Formula, Symmetry, System, Method, CBM effective mass [m_0], expt.
rhombohedral Al4InP4Sb, #160, biaxially strained by +2% in the (0001) plane, GGA-PBEsol, 0.36, -
wurtzite GaP, P63mc, at 6 GPa, GGA-PBEsol, 0.31, "GaP (F-43m) at ambient pressure: electron mass = 0.34 m_e (300 K, optical)"